Simulation summary

We ran PBEsol on a (11-20)-oriented surface of rhombohedral Ti2FeCoSb2 (R3m, #160) (6.2 Å thick layer) and found that its work function is 4.22 eV.